DFT results

1. B27 titanium monosilicide, (1 0 0) face, d_slab = 9.7 Å: DFT-PBE workfunction 2.96 eV
2. Mg2N4SiSn (I-4), (1 0 0) face, d_slab = 11.8 Å: DFT-HSE06 CBM depth below vacuum 5.02 eV
3. CuPt-ordered AsGa2P, (11-20) face, d_slab = 4.0 Å: DFT-PBE CBM depth below vacuum 3.66 eV
4. BN (Fmm2), neutral Li interstitial, 24-atom cell, N-rich: SCAN (remark: doubtful: it includes the strain energy of another functional's geometry) E_f 1.89 eV
5. LaO8Si2Ta (I-4m2), (1 0 0) face, d_slab = 3.4 Å: DFT-PBEsol CBM depth below vacuum 4.95 eV
6. C4Si3Sn (P3m1), neutral point defect v_Sn, -1.5% biaxial strain in the (0001) plane of the ordered structure, 32-atom supercell, referenced to the pure elements: DFT-PBEsol E_f 3.85 eV
7. GeSi2O6 (C2), neutral Si-on-Ge antisite, 36-atom cell, from the pure elements: DFT-PBEsol E_f -3.58 eV
8. O4SiSn (C2), (1 0 0) face, d_slab = 10.0 Å: DFT-PBEsol (remark: doubtful: the gap is so narrow that the bands may be crossed or inverted) calculated direct band gap 0.019 eV
9. MnZnOS (P3m1), (11-20) surface, 7.3 Å film: LDA+U magnetic moment per atom 1.25 Bohr magnetons per atom
10. Al2GaN3 (P2), point defect O_N (next to 2 Al and 2 Ga), on 1 of 12 sublattice sites: PBEsol+D3 (remark: doubtful: it includes the strain energy of another functional's geometry) substitutional energy -0.27 eV
11. ZrTi2N3 (I4/mmm), Mn substituting for Ti, 1 in 10: DFT-r2SCAN average DOS within approximately ±0.4 eV of the Fermi level 0.362 states/eV per atom, spin polarisation near the Fermi level -4.86 %, cell spin magnetic moment 3.946 Bohr magnetons, highest spin magnetic moment among all atomic sites 3.765 Bohr magnetons
12. RbGeCl3 (P21/m), (100) surface, 10.9 Å film: PBE+D3(BJ) VBM depth below vacuum 5.74 eV